First-principles data

| formula | symmetry | functional | heat of formation [eV per atom] |
|---|---|---|---|
| LaSBr | P21/c | r2SCAN+D4 | -2.46 |